We ran Boltzmann equation in PET-MAD, on a structure that the potential relaxed and DFT didn't on AcCl<sub>3</sub> (actinium chloride) (space group P6<sub>3</sub>/m) (temperature: 300) and found that its coherence fraction κ<sub>C</sub>/κ<sub>L</sub> at 300 K (MLIP, BTE) is 10 %, its proportion of heat-carrying phonon scattering due to 4-phonon interactions at 300 K (Peierls-Boltzmann equation, machine-learning force field) is 13 % and its MFP below which phonons contribute 50% of κ<sub>lat</sub> at 300 K (ML potential, BTE) is 19.2 nm.
We ran r2SCAN meta-GGA on CaP<sub>2</sub>O<sub>6</sub> (calcium metaphosphate) (space group C2/c) and found that its static ε<sub>r</sub> is 5.3.
We ran r2SCAN meta-GGA on vanadium iridium boride (V<sub>2</sub>IrB<sub>2</sub>) (space group P4/mbm) and found that its volumetric mass density is 10.22 g/cm^3, its decomposition energy (negative if stable) is 96 meV/atom, its atomisation energy per atom is 6.47 eV/atom and its DOS at the Fermi level is 0.74 per eV per atom.
When zirconium nickel antimonide (Zr<sub>5</sub>NiSb<sub>3</sub>) (space group P6<sub>3</sub>/mcm) is calculated with r2SCAN meta-GGA, the coherence length ξ of the defect-free superconductor calculated with the r2SCAN functional is 365 nm, the intrinsic London penetration depth calculated with r²SCAN is 76 nm, the electron–phonon coupling constant times mean square phonon energy is 144 meV² and the logarithmic moment ω<sub>log</sub> of the Eliashberg spectral function at the r2SCAN level is 15.6 meV.
We ran r2SCAN meta-GGA on Sc<sub>3</sub>Be<sub>2</sub>Si<sub>2</sub>As (space group P-6m2) and found that its line resistivity at 8 nm linewidth and 300 K (square cross-section, r2SCAN) is 38.8 micro-ohm cm.
When SrRuZnH6 (space group F-43m) is calculated with r2SCAN meta-GGA, the enthalpy of formation is -0.26 eV/atom.
When Mg(ClO<sub>2</sub>)<sub>2</sub> (magnesium chlorite) (space group P-1) is calculated with r2SCAN+rVV10, the static ε<sub>r</sub> is 5.3.
We ran r2SCAN+rVV10 on Mg<sub>2</sub>Ti<sub>3</sub>CuBi<sub>3</sub> intermetallic (space group P6<sub>3</sub>/mcm) and found that its total magnetic moment per atom is 0.00 μB per atom.
We ran r2SCAN meta-GGA on LaNiCu<sub>4</sub> intermetallic (space group Cmmm) and found that its enthalpy of formation is -0.17 eV/atom. Experimentally, LaNiCu4 (P6/mmm) has a formation enthalpy of -93.3 kJ/mol (298 K).
When barium lead vanadium oxide (BaPb<sub>2</sub>V<sub>2</sub>O<sub>8</sub>) (space group R-3m) is calculated with r2SCAN meta-GGA, the total magnetic moment per atom is 0.00 μB per atom.
We ran r2SCAN meta-GGA on CsIn<sub>4</sub>SbAs (space group I-4m2) and found that its V/N is 36.0 A^3/atom.
When orthorhombic Ca2Si (space group Pnma) is calculated with a calculation of effective masses (r2SCAN on HSE06's structure, without spin-orbit coupling), the hole effective mass in the lightest direction is 0.24 m₀, the maximum eigenvalue of the hole effective-mass tensor is 2.03 m₀, the vertical energy spacing from the valence band edge to the next band below is 0.39 eV, the smallest vertical gap to the next band up among states near the conduction band edge is 0.63 eV, the smallest energy separation to the next band among states near the valence band maximum is 0.29 eV and the average effective mass of the heavier carrier (r2SCAN) is 0.57 m₀.
We ran r2SCAN+rVV10 with independent particles and HSE06's gap, at 589 nm on NaBe<sub>2</sub>(BO<sub>3</sub>)F<sub>2</sub> (NBBF) (space group Cc) (gap: HSE06, wavelength: 589, thickness: 500) and found that its real part of the refractive index at 589 nm (provided the direct gap exceeds the photon energy) is 1.38 and its birefringence at 589 nm (if below the direct band gap) is 0.040.
When ZnGeP<sub>2</sub>S<sub>6</sub> (space group P3) is calculated with r2SCAN+D4, the volumetric mass density is 3.11 g/cm^3.
When Ta<sub>2</sub>Si<sub>2</sub>CN<sub>4</sub> (space group P-3m1) is calculated with r2SCAN+rVV10, the enthalpy of formation is -1.08 eV/atom.
We ran HSE06 hybrid DFT on potassium gold antimonide (K<sub>2</sub>AuSb) (space group P6<sub>3</sub>/mmc) and found that its computed E<sub>gap</sub> is 0.00 eV.
We ran r2SCAN meta-GGA on lithium barium phosphide (LiBaP) (space group P6<sub>3</sub>/mmc) and found that its high-frequency dielectric constant is 7.46.
We ran r2SCAN+rVV10 with independent particles and HSE06's gap, where absorption reaches 1 per μm on barium tantalum nitride (Ba<sub>2</sub>TaN<sub>3</sub>) (space group C2/c) and found that its absorption onset (α = 1 μm⁻¹) is 3.05 eV.
We ran r2SCAN+rVV10, averaged at 300 K on Mn<sub>4</sub>Se<sub>3</sub>S (space group P-6m2) and found that its direction-averaged hole mass is 0.39 m₀.
We ran HSE06 hybrid DFT on barium lead sulfide (Ba<sub>3</sub>PbS<sub>4</sub>) (space group Pm-3m) and found that its computed E<sub>gap</sub> is 2.27 eV.
We ran r2SCAN, for the best-conducting or the mean polarisation on PdInSn intermetallic (space group Pnma) and found that its lowest plasmon energy for the most conductive or the average polarisation is 13.10 eV.
When Lu3Pd2CuAl3 (space group P-62m) is calculated with r2SCAN meta-GGA, the total magnetic moment per atom is 0.00 μB per atom.
When AgMoAsO<sub>6</sub> (space group P3) is calculated with r2SCAN meta-GGA, the enthalpy of formation is -1.38 eV/atom.
When barium nickel palladium hydride (Ba<sub>2</sub>NiPdH<sub>5</sub>) (space group I4mm) is calculated with r2SCAN meta-GGA, the volumetric mass density is 6.03 g/cm^3, the decomposition energy (negative if stable) is 70 meV/atom, the atomisation energy per atom is 3.18 eV/atom and the DOS at the Fermi level is 0.26 per eV per atom.
We ran PBE force theorem on CrSBr (chromium sulfide bromide) (space group P4<sub>2</sub>/mmc) (transition: Curie) and found that its Curie-Weiss temperature Θ<sub>CW</sub> from force-theorem exchange parameters is 147 K.
When lithium arsenide (Li<sub>2</sub>As) (space group Pnma) is calculated with r2SCAN meta-GGA, the enthalpy of formation is -0.72 eV/atom.
When lithium platinum germanide (Li<sub>2</sub>PtGe) (space group F-43m) is calculated with GGA-PBEsol, the electrical resistivity due to phonon scattering at 300 K along the least resistive direction is 11.66 micro-ohm cm, the maximum-to-minimum directional resistivity ratio is 1.00, the electron-phonon resistivity at 77 K in the Ziman approximation is 2.16 micro-ohm cm, the temperature coefficient of resistivity (TCR) due to electron-phonon scattering at 300 K is 0.36 % per K, the Drude scattering time τ at 300 K is 7.7 fs and the PBEsol plasma energy is 7.37 eV.
When ScOF (scandium oxyfluoride) (space group R-3m) is calculated with r2SCAN meta-GGA, the total magnetic moment per atom is 0.00 μB per atom.
When sodium lithium phosphide (NaLi<sub>2</sub>P<sub>2</sub>) (space group I4/mmm) is calculated with PBEsol, harmonic, the lowest Γ-point optical phonon frequency (PBEsol, negative if imaginary) is 156 cm^-1, the PBEsol maximum zone-center phonon frequency without the nonanalytic term is 503 cm^-1, the PBEsol-calculated frequency of the lowest-lying cell-doubling phonon (negative for an unstable mode) is 108 cm^-1, the most negative phonon frequency (PBEsol, 0 if no imaginary modes) is 0 cm^-1, the maximum phonon frequency (PBEsol) is 503 cm^-1 and the PBEsol mean phonon frequency ⟨ω⟩ is 255 cm^-1.
We ran r2SCAN+rVV10 on copper niobium oxide (Cu<sub>2</sub>Nb<sub>8</sub>O<sub>21</sub>) (space group C2/m) and found that its volumetric mass density is 5.91 g/cm^3, its decomposition energy (negative if stable) is 1 meV/atom and its atomisation energy per atom is 6.64 eV/atom.
When ThPdAg intermetallic (space group I4/mmm) is calculated with GGA-PBE, the min. plasma freq. over all directions is 3.47 eV, the largest plasma energy ħω_p along any direction is 3.55 eV, the root mean square Fermi velocity is 3.52 10⁵ m/s, the electron mean free path–resistivity product λρ_0 is 15.3 10⁻¹⁶ Ω m², the resistivity × electron MFP, best axis is 14.8 10⁻¹⁶ Ω m² and the resistivity–mean free path product along the least favorable axis is 16.3 10⁻¹⁶ Ω m².
We ran r2SCAN meta-GGA on La5ThIn2 (space group P4/mmm) and found that its volumetric mass density is 7.44 g/cm^3, its decomposition energy (negative if stable) is 40 meV/atom, its atomisation energy per atom is 4.14 eV/atom and its DOS at the Fermi level is 1.40 per eV per atom.